DFT results

compound & functional & remark & formation energy [eV/atom] \\
\hline
amorphous Ge21S79 & r2SCAN+D3 & a learned potential made the glass & -0.144 \\
amorphous Ge18S82 & r2SCAN+D3 & a learned potential made the glass & -0.116 \\
amorphous S$_{0.4}$Ge$_{0.34}$Si$_{0.19}$Ga$_{0.07}$ & r2SCAN+D3 & a learned potential made the glass & -0.211 \\
amorphous Te$_{0.515}$As$_{0.24}$Si$_{0.13}$Ge$_{0.115}$ & r2SCAN+D3 & a learned potential made the glass & 0.0587 \\
amorphous Al40.5Y36Si16.5Ti7 oxide & DFT (r2SCAN) & a learned potential made the glass & -3.347 \\
amorphous Si41La30Al29 oxynitride with 20% N & DFT (r2SCAN) & a learned potential made the glass & -2.834 \\
amorphous Al54Mg36Si10 oxide & DFT (r2SCAN) & a learned potential made the glass & -3.013 \\
amorphous Y$_{0.36}$Si$_{0.28}$Al$_{0.22}$Ta$_{0.14}$O$_{1.78}$ & DFT (r2SCAN) & a learned potential made the glass & -3.294 \\